When the (210) surface of La2Pd3Cd (Pnma) is calculated with r²SCAN, the surface energy per unit area is 0.97 J m⁻².